Task: estimate the detailed balance with unit sticking on r²SCAN+rVV10//rev-vdW-DF2 result for TiCpCl3 adsorbed on Si-terminated TiSi(210) (axes b < c < a) (remark: the same calculation in rev-vdW-DF2 missed its lab check on binding energies).
Answer: log₁₀ of the desorption rate coefficient in s⁻¹ at 200 °C -3.1, log₁₀ of the desorption rate coefficient in s⁻¹ at 300 °C 0.6 and log₁₀ of the desorption rate coefficient in s⁻¹ at 400 °C 3.1

Q: What does detailed balance with unit sticking on rev-vdW-DF2 give for the adsorbate cyclo[CH(CH2CH3)CH2CH2CH2CH2] on a NiAl(110) slab with Al and Ni both in the terminating layer (remark: this method missed its lab check on binding energies)?
A: The log₁₀ of the desorption rate coefficient in s⁻¹ at 200 °C is 11.1, the log₁₀ of the desorption rate coefficient in s⁻¹ at 300 °C is 12.0 and the log₁₀ of the desorption rate coefficient in s⁻¹ at 400 °C is 12.6.

Task: estimate the detailed balance with unit sticking on r²SCAN+rVV10//rev-vdW-DF2 result for C2H4 adsorbed on Sc/Si-terminated ScSi(010) (axes c < a < b) (remark: the same calculation in rev-vdW-DF2 missed its lab check on binding energies).
Answer: log₁₀ of the desorption rate coefficient in s⁻¹ at 200 °C 5.3, log₁₀ of the desorption rate coefficient in s⁻¹ at 300 °C 7.2 and log₁₀ of the desorption rate coefficient in s⁻¹ at 400 °C 8.4

Task: estimate the detailed balance with unit sticking on rev-vdW-DF2 result for the SiF3I adsorbate on a Mo/Si-terminated (110) slab of tetragonal MoSi2 (remark: this method missed its lab check on binding energies).
Answer: log₁₀ of the desorption rate coefficient in s⁻¹ at 200 °C 8.3, log₁₀ of the desorption rate coefficient in s⁻¹ at 300 °C 9.6 and log₁₀ of the desorption rate coefficient in s⁻¹ at 400 °C 10.5

Task: estimate the detailed balance with unit sticking on rev-vdW-DF2 result for adsorbed CO2 on Cu(111) (remark: this method missed its lab check on binding energies).
Answer: log₁₀ of the desorption rate coefficient in s⁻¹ at 200 °C 12.6, log₁₀ of the desorption rate coefficient in s⁻¹ at 300 °C 12.7 and log₁₀ of the desorption rate coefficient in s⁻¹ at 400 °C 12.8

Q: What does detailed balance with unit sticking on RPBE//rev-vdW-DF2 give for CH3/RhAl(110) with mixed Al/Rh termination (remark: the same calculation in rev-vdW-DF2 missed its lab check on binding energies)?
A: The log₁₀ of the desorption rate coefficient in s⁻¹ at 200 °C is 2.9, the log₁₀ of the desorption rate coefficient in s⁻¹ at 300 °C is 5.2 and the log₁₀ of the desorption rate coefficient in s⁻¹ at 400 °C is 6.8.

Q: What does detailed balance with unit sticking on r²SCAN+rVV10//rev-vdW-DF2 give for NO adsorbed on Al/Ir-terminated IrAl(110) (remark: the same calculation in rev-vdW-DF2 missed its lab check on binding energies)?
A: The log₁₀ of the desorption rate coefficient in s⁻¹ at 200 °C is -4.6, the log₁₀ of the desorption rate coefficient in s⁻¹ at 300 °C is -1.0 and the log₁₀ of the desorption rate coefficient in s⁻¹ at 400 °C is 1.4.

Q: What does detailed balance with unit sticking on r²SCAN+rVV10//rev-vdW-DF2 give for adsorbed BCl3 on Mo(111) (remark: the same calculation in rev-vdW-DF2 missed its lab check on binding energies)?
A: The log₁₀ of the desorption rate coefficient in s⁻¹ at 200 °C is -14.1, the log₁₀ of the desorption rate coefficient in s⁻¹ at 300 °C is -8.9 and the log₁₀ of the desorption rate coefficient in s⁻¹ at 400 °C is -5.2.

Q: What does detailed balance with unit sticking on r²SCAN+rVV10//rev-vdW-DF2 give for SiCl3N(CH3)2 on Ni-terminated δ-Ni2Si(100), axes b < a < c (remark: the same calculation in rev-vdW-DF2 missed its lab check on binding energies)?
A: The log₁₀ of the desorption rate coefficient in s⁻¹ at 200 °C is 1.5, the log₁₀ of the desorption rate coefficient in s⁻¹ at 300 °C is 4.4 and the log₁₀ of the desorption rate coefficient in s⁻¹ at 400 °C is 6.5.

Task: estimate the detailed balance with unit sticking on RPBE//rev-vdW-DF2 result for adsorbed WF5 on W(110) (remark: the same calculation in rev-vdW-DF2 missed its lab check on binding energies).
Answer: log₁₀ of the desorption rate coefficient in s⁻¹ at 200 °C -6.0, log₁₀ of the desorption rate coefficient in s⁻¹ at 300 °C -1.7 and log₁₀ of the desorption rate coefficient in s⁻¹ at 400 °C 1.4

Q: What does detailed balance with unit sticking on optB88-vdW//rev-vdW-DF2 give for adsorbed RhF5 on Rh(111) (remark: the same calculation in rev-vdW-DF2 missed its lab check on binding energies)?
A: The log₁₀ of the desorption rate coefficient in s⁻¹ at 200 °C is -32.6, the log₁₀ of the desorption rate coefficient in s⁻¹ at 300 °C is -23.8 and the log₁₀ of the desorption rate coefficient in s⁻¹ at 400 °C is -17.6.

Task: estimate the detailed balance with unit sticking on optB88-vdW//rev-vdW-DF2 result for SiI4/NiSi(111) with mixed Ni/Si termination (remark: the same calculation in rev-vdW-DF2 missed its lab check on binding energies; some starts fell apart, so it may be short-lived).
Answer: log₁₀ of the desorption rate coefficient in s⁻¹ at 200 °C 8.0, log₁₀ of the desorption rate coefficient in s⁻¹ at 300 °C 9.5 and log₁₀ of the desorption rate coefficient in s⁻¹ at 400 °C 10.5